amorphous indium-gallium oxide (1:5 In:Ga), O atom (bonded to 1 In and 3 Ga; to 3 Ga without the defect; 2.74 Å from the defect) at interstitial H (charge -1; as H on metal; nearest metals Ga at 1.5 Å, Ga at 2.7 Å, Ga at 2.8 Å, Ga at 2.9 Å and Ga at 3.1 Å) | HSE06 on r2SCAN geometries (remark: such values missed their lab check; a learned potential made the glass; usually not the lowest form at this charge) | ¹⁷O quadrupolar coupling constant C_Q 3.02 MHz
amorphous gallium-zinc oxide (1:2 Ga:Zn), O atom (bonded to 2 Ga and 1 Zn; 3.09 Å from the defect) at interstitial H (charge +1; as a hydroxyl; nearest metals Ga at 2.5 Å, Zn at 2.5 Å, Zn at 2.8 Å, Ga at 3.0 Å and Zn at 3.3 Å) | LAK on r2SCAN geometries (remark: such values missed their lab check; a learned potential made the glass; includes a lasting rearrangement of the glass) | ¹⁷O quadrupolar coupling constant C_Q 5.45 MHz
a-InGaZnO (In:Ga:Zn = 1:2:1), O atom (bonded to 3 Ga at 1.88 to 1.95 Å), non-defective cell, melt-quench realization 7 | r2SCAN with semicore states (remark: such values missed their lab check; a learned potential made the glass) | ¹⁷O quadrupolar coupling constant C_Q 6.40 MHz
amorphous Ga2O3 (a-Ga2O3), O atom (bonded to 3 Ga; 3.05 Å from the defect) at interstitial H (charge -1; as H on metal; nearest metals Ga at 1.6 Å, Ga at 2.5 Å, Ga at 3.0 Å, Ga at 3.2 Å and Ga at 3.3 Å) | HSE06 on r2SCAN geometries (remark: such values missed their lab check; a learned potential made the glass; usually not the lowest form at this charge; includes a lasting rearrangement of the glass) | ¹⁷O quadrupolar coupling constant C_Q 5.32 MHz
amorphous indium-zinc oxide (5:1 In:Zn), O atom (bonded to 4 In; 2.90 Å from the defect) at interstitial H (charge -1; as H on metal; nearest metals In at 1.9 Å, In at 1.9 Å, In at 3.1 Å, In at 3.3 Å and Zn at 3.4 Å) | r2SCAN (remark: such values missed their lab check; a learned potential made the glass; usually not the lowest form at this charge) | ¹⁷O quadrupolar coupling constant C_Q 2.14 MHz | asymmetry parameter of the nuclear quadrupole interaction 0.74
a-InGaZnO (In:Ga:Zn = 5:1:3), O atom (bonded to 1 In and 2 Ga; 3.03 Å from the defect) at interstitial H (charge -1; as a hydroxyl; nearest metals In at 2.5 Å, In at 2.6 Å, In at 2.6 Å, Ga at 2.7 Å and Zn at 3.0 Å) | r2SCAN (remark: such values missed their lab check; a learned potential made the glass; it may ionize in a larger cell; metals trap two of the electrons, and in HSE06 such forms are almost never as stable as charge +1) | ¹⁷O quadrupolar coupling constant C_Q 5.02 MHz | asymmetry parameter of the nuclear quadrupole interaction 0.28
low-density non-crystalline InGaZnO4 (mass density 5.53 g/cm³), O atom (bonded to 1 In and 2 Ga; 3.04 Å from the defect) at an O vacancy with one H 2.7 Å away (charge -1; as H on metal; the missing O was bonded to 1 Ga and 2 Zn; the metals nearest to the vacant site are Ga at 1.4 Å, Zn at 1.8 Å, Ga at 2.9 Å, Zn at 3.4 Å and Ga at 3.7 Å) | r2SCAN (remark: such values missed their lab check; a learned potential made the glass; metals trap two of the electrons, and in HSE06 such forms are almost never as stable as charge +1) | ¹⁷O quadrupolar coupling constant C_Q 5.01 MHz | asymmetry parameter of the nuclear quadrupole interaction 0.33
a-InGaZnO (In:Ga:Zn = 1:1:2), O atom (bonded to 1 In, 1 Ga and 1 Zn; 2.91 Å from the defect) at interstitial H (charge -1; as H on metal; nearest metals Zn at 1.7 Å, In at 2.0 Å, In at 2.8 Å, Zn at 3.1 Å and Ga at 3.4 Å) | LAK on r2SCAN geometries (remark: such values missed their lab check; a learned potential made the glass; usually not the lowest form at this charge) | ¹⁷O quadrupolar coupling constant C_Q 4.15 MHz
amorphous indium-zinc oxide (1:1 In:Zn), O atom (bonded to 3 In and 1 Zn; 2.80 Å from the defect) at interstitial H (charge +1; as a hydroxyl; nearest metals Zn at 2.3 Å, Zn at 2.3 Å, Zn at 2.6 Å, In at 2.6 Å and In at 2.8 Å) | r2SCAN (remark: such values missed their lab check; a learned potential made the glass) | ¹⁷O quadrupolar coupling constant C_Q -3.43 MHz | asymmetry parameter of the nuclear quadrupole interaction 0.39
amorphous indium-zinc oxide (2:1 In:Zn), O atom (bonded to 3 In and 2 Zn; to 3 In and 1 Zn without the defect; 2.79 Å from the defect) at an O vacancy holding one H (charge +1; as H on metal; the missing O was bonded to 2 In and 2 Zn; nearest metals Zn at 2.2 Å, Zn at 2.3 Å, In at 2.3 Å, In at 2.6 Å and In at 3.0 Å) | LAK on r2SCAN geometries (remark: such values missed their lab check; a learned potential made the glass) | ¹⁷O quadrupolar coupling constant C_Q -1.27 MHz
a-InGaZnO (In:Ga:Zn = 1:3:6), O atom (bonded to 3 Ga at 1.86 to 1.89 Å), non-defective cell, melt-quench realization 7 | r2SCAN with semicore states (remark: such values missed their lab check; a learned potential made the glass) | ¹⁷O quadrupolar coupling constant C_Q 5.55 MHz
amorphous In-Ga-Zn oxide (In:Ga:Zn = 2:3:1), O atom (bonded to 1 In and 2 Ga; 2.45 Å from the defect) at an O vacancy with one H 3.9 Å away (charge -1; as H on metal; the missing O was bonded to 1 In, 2 Ga and 1 Zn; the metals nearest to the vacant site are Zn at 1.5 Å, Ga at 1.8 Å, Ga at 2.1 Å, Zn at 2.6 Å and In at 3.6 Å) | LAK on r2SCAN geometries (remark: such values missed their lab check; a learned potential made the glass; metals trap two of the electrons, and in HSE06 such forms are almost never as stable as charge +1) | ¹⁷O quadrupolar coupling constant C_Q 5.96 MHz
a-InGaZnO (In:Ga:Zn = 2:1:3), O atom (bonded to 1 In and 2 Zn; 3.71 Å from the defect) at interstitial H (charge -1; as a hydroxyl; nearest metals Zn at 2.4 Å, Ga at 2.4 Å, Zn at 2.4 Å, Zn at 2.7 Å and Ga at 3.1 Å) | HSE06 on r2SCAN geometries (remark: such values missed their lab check; a learned potential made the glass; it may ionize in a larger cell; metals trap two of the electrons, and in HSE06 such forms are almost never as stable as charge +1) | ¹⁷O quadrupolar coupling constant C_Q 5.45 MHz
a-InGaZnO (In:Ga:Zn = 1:3:2), O atom (bonded to 2 Ga and 2 Zn; 2.51 Å from the defect) at an O vacancy (charge 0; the missing O was bonded to 1 In, 2 Ga and 1 Zn; nearest metals In at 1.6 Å, Ga at 2.0 Å, Zn at 2.1 Å, Ga at 2.2 Å and Zn at 3.6 Å) | LAK on r2SCAN geometries (remark: such values missed their lab check; a learned potential made the glass) | ¹⁷O quadrupolar coupling constant C_Q 1.62 MHz
amorphous indium-zinc oxide (1:3 In:Zn), O atom (bonded to 4 Zn; 3.07 Å from the defect) at an O vacancy holding two H (charge 0; as two H on metals; the missing O was bonded to 4 Zn; nearest metals Zn at 1.7 Å, Zn at 2.0 Å, Zn at 2.5 Å, Zn at 3.1 Å and Zn at 3.4 Å) | LAK on r2SCAN geometries (remark: such values missed their lab check; a learned potential made the glass; includes a lasting rearrangement of the glass) | ¹⁷O quadrupolar coupling constant C_Q 1.46 MHz
amorphous In-Ga-Zn oxide (In:Ga:Zn = 4:1:1), O atom (bonded to 3 In and 1 Ga; 3.10 Å from the defect) at an O vacancy holding one H (charge +1; as H on metal; the missing O was bonded to 3 In and 1 Zn; nearest metals In at 2.2 Å, In at 2.3 Å, Zn at 2.5 Å, In at 2.6 Å and Ga at 3.3 Å) | LAK on r2SCAN geometries (remark: such values missed their lab check; a learned potential made the glass) | ¹⁷O quadrupolar coupling constant C_Q 2.88 MHz
amorphous indium-gallium oxide (1:2 In:Ga), O atom (bonded to 3 Ga; 3.98 Å from the defect) at an O vacancy holding two H (charge 0; as two H on metals; the missing O was bonded to 3 Ga; nearest metals Ga at 1.9 Å, Ga at 2.3 Å, Ga at 2.7 Å, Ga at 3.0 Å and Ga at 3.3 Å) | r2SCAN (remark: such values missed their lab check; a learned potential made the glass; includes a lasting rearrangement of the glass) | ¹⁷O quadrupolar coupling constant C_Q 4.77 MHz | asymmetry parameter of the nuclear quadrupole interaction 0.36
amorphous In-Ga-Zn oxide (In:Ga:Zn = 2:1:1), O atom (bonded to 2 In, 1 Ga and 1 Zn; 3.33 Å from the defect) at an O vacancy with one H 2.2 Å away (charge -1; as H on metal; the missing O was bonded to 1 In and 2 Ga; the metals nearest to the vacant site are Ga at 1.0 Å, Ga at 1.8 Å, In at 2.7 Å, In at 3.0 Å and Zn at 3.4 Å) | HSE06 on r2SCAN geometries (remark: such values missed their lab check; a learned potential made the glass; metals trap two of the electrons, and in HSE06 such forms are almost never as stable as charge +1) | ¹⁷O quadrupolar coupling constant C_Q -1.87 MHz
amorphous In2O3, O atom (bonded to 4 In; 3.63 Å from the defect) at an O vacancy holding two H (charge +2; as one H on metal and a hydroxyl; the missing O was bonded to 4 In; nearest metals In at 2.1 Å, In at 2.1 Å, In at 2.4 Å, In at 2.6 Å and In at 3.5 Å) | HSE06 on r2SCAN geometries (remark: such values missed their lab check; a learned potential made the glass) | ¹⁷O quadrupolar coupling constant C_Q 4.61 MHz
amorphous indium-zinc oxide (1:5 In:Zn), O atom (bonded to 2 In and 1 Zn; to 2 In and 2 Zn without the defect; 2.51 Å from the defect) at an O vacancy holding two H (charge +2; as one H on metal and a hydroxyl; the missing O was bonded to 2 In and 2 Zn; nearest metals Zn at 1.8 Å, In at 2.4 Å, In at 2.4 Å, Zn at 2.8 Å and Zn at 3.6 Å) | LAK on r2SCAN geometries (remark: such values missed their lab check; a learned potential made the glass) | ¹⁷O quadrupolar coupling constant C_Q 5.03 MHz
amorphous indium-gallium oxide (3:1 In:Ga), O atom (bonded to 3 In at 2.11 to 2.14 Å), non-defective cell, melt-quench realization 5 | r2SCAN with semicore states (remark: such values missed their lab check; a learned potential made the glass) | ¹⁷O quadrupolar coupling constant C_Q 4.22 MHz
amorphous gallium-zinc oxide (5:1 Ga:Zn), O atom (bonded to 3 Ga; 2.59 Å from the defect) at interstitial H (charge -1; as H on metal; nearest metals Ga at 1.6 Å, Ga at 1.7 Å, Ga at 2.8 Å, Ga at 3.0 Å and Ga at 3.1 Å) | r2SCAN (remark: such values missed their lab check; a learned potential made the glass; usually not the lowest form at this charge) | ¹⁷O quadrupolar coupling constant C_Q 4.65 MHz | asymmetry parameter of the nuclear quadrupole interaction 0.68
amorphous indium-zinc oxide (1:2 In:Zn), O atom (bonded to 2 In and 3 Zn; 2.96 Å from the defect) at an O vacancy with one H 2.9 Å away (charge -1; as H on metal; the missing O was bonded to 1 In and 3 Zn; the metals nearest to the vacant site are Zn at 1.5 Å, Zn at 1.6 Å, Zn at 1.9 Å, In at 2.7 Å and In at 2.9 Å) | LAK on r2SCAN geometries (remark: such values missed their lab check; a learned potential made the glass; metals trap two of the electrons, and in HSE06 such forms are almost never as stable as charge +1) | ¹⁷O quadrupolar coupling constant C_Q -1.28 MHz
amorphous gallium-zinc oxide (1:5 Ga:Zn), O atom (bonded to 1 Ga and 3 Zn; 2.83 Å from the defect) at an O vacancy (charge +2; the missing O was bonded to 4 Zn; nearest metals Zn at 2.0 Å, Zn at 2.2 Å, Zn at 2.6 Å, Zn at 2.9 Å and Zn at 3.3 Å) | LAK on r2SCAN geometries (remark: such values missed their lab check; a learned potential made the glass) | ¹⁷O quadrupolar coupling constant C_Q -1.99 MHz
a-InGaZnO (In:Ga:Zn = 2:1:2), O atom (of a hydroxyl; neighbours Zn at 2.03 Å (which has 4 O), In at 2.15 Å (6 O), In at 2.29 Å (6 O); H at 1.011 Å; 1.01 Å from the defect) at interstitial H (charge +1; as a hydroxyl; nearest metals In at 2.6 Å, Zn at 2.7 Å, In at 2.7 Å, Ga at 2.7 Å and In at 3.0 Å) | r2SCAN (remark: such values missed their lab check; a learned potential made the glass) | ¹⁷O quadrupolar coupling constant C_Q -4.13 MHz | asymmetry parameter of the nuclear quadrupole interaction 0.37
amorphous indium-gallium oxide (2:1 In:Ga), O atom (bonded to 3 In and 1 Ga; 3.69 Å from the defect) at interstitial H (charge -1; as H on metal; nearest metals In at 1.7 Å, Ga at 2.6 Å, In at 2.8 Å, In at 3.0 Å and In at 3.4 Å) | HSE06 on r2SCAN geometries (remark: such values missed their lab check; a learned potential made the glass; usually not the lowest form at this charge; includes a lasting rearrangement of the glass) | ¹⁷O quadrupolar coupling constant C_Q -3.03 MHz
a-InGaZnO (In:Ga:Zn = 1:4:1), O atom (bonded to 1 In and 2 Ga; 3.46 Å from the defect) at an O vacancy (charge 0; the missing O was bonded to 1 In and 2 Ga; nearest metals Ga at 1.3 Å, In at 1.9 Å, Ga at 2.0 Å, Zn at 3.3 Å and Ga at 3.4 Å) | HSE06 on r2SCAN geometries (remark: such values missed their lab check; a learned potential made the glass) | ¹⁷O quadrupolar coupling constant C_Q 5.66 MHz
amorphous gallium-zinc oxide (1:1 Ga:Zn), O atom (bonded to 2 Ga and 1 Zn; 3.68 Å from the defect) at interstitial H (charge -1; as a hydroxyl; nearest metals Ga at 2.5 Å, Zn at 2.6 Å, Zn at 2.8 Å, Zn at 2.8 Å and Ga at 3.1 Å) | r2SCAN (remark: such values missed their lab check; a learned potential made the glass; metals trap two of the electrons; includes a lasting rearrangement of the glass) | ¹⁷O quadrupolar coupling constant C_Q 5.03 MHz | asymmetry parameter of the nuclear quadrupole interaction 0.83
a-InGaZnO (In:Ga:Zn = 3:1:1), O atom (bonded to 2 In and 2 Zn; 3.87 Å from the defect) at interstitial H (charge +1; as a hydroxyl; nearest metals In at 2.5 Å, Ga at 2.6 Å, In at 2.7 Å, In at 2.7 Å and In at 2.7 Å) | HSE06 on r2SCAN geometries (remark: such values missed their lab check; a learned potential made the glass) | ¹⁷O quadrupolar coupling constant C_Q 2.64 MHz
a-InGaZnO (In:Ga:Zn = 5:1:6), O atom (bonded to 1 Ga and 2 Zn; 3.01 Å from the defect) at interstitial H (charge -1; as a hydroxyl; nearest metals Zn at 2.6 Å, In at 2.7 Å, Ga at 2.8 Å, In at 2.9 Å and In at 2.9 Å) | r2SCAN (remark: such values missed their lab check; a learned potential made the glass; it may ionize in a larger cell; metals trap two of the electrons, and in HSE06 such forms are almost never as stable as charge +1) | ¹⁷O quadrupolar coupling constant C_Q 3.11 MHz | asymmetry parameter of the nuclear quadrupole interaction 0.58
amorphous In-Ga-Zn oxide (In:Ga:Zn = 10:1:1), O atom (bonded to 3 In and 1 Zn; 3.56 Å from the defect) at an O vacancy with one H 2.6 Å away (charge -1; as H on metal; the missing O was bonded to 3 In; the metals nearest to the vacant site are In at 1.9 Å, In at 2.2 Å, In at 2.3 Å, In at 2.9 Å and Zn at 3.2 Å) | r2SCAN (remark: such values missed their lab check; a learned potential made the glass; it may ionize in a larger cell; metals trap two of the electrons, and in HSE06 such forms are almost never as stable as charge +1) | ¹⁷O quadrupolar coupling constant C_Q 3.49 MHz | asymmetry parameter of the nuclear quadrupole interaction 0.23
a-InGaZnO (In:Ga:Zn = 3:1:2), O atom (bonded to 2 In and 2 Zn; 3.78 Å from the defect) at interstitial H (charge -1; as a hydroxyl; nearest metals Zn at 2.4 Å, Zn at 2.5 Å, Ga at 2.9 Å, Ga at 3.2 Å and In at 3.3 Å) | r2SCAN (remark: such values missed their lab check; a learned potential made the glass; it may ionize in a larger cell; metals trap two of the electrons, and in HSE06 such forms are almost never as stable as charge +1; includes a lasting rearrangement of the glass) | ¹⁷O quadrupolar coupling constant C_Q -1.68 MHz | asymmetry parameter of the nuclear quadrupole interaction 0.78